Calculated properties

DFT-PBE predicts that Cu2In2SSe3 (C2) has a volume of 24.5 Å³/atom.
SevenNet-l3i5 (machine-learned potential) gives InGa3P2Sb2 (Fmm2) a volume of 26.4 Å³/atom.
revPBE gives InGaSc₂O₆ (Cm) a volume of 13.5 Å³/atom.
PBE+D3(BJ) gives Hf2ZrTiS8 (C2/m) a volume of 20.8 Å³/atom.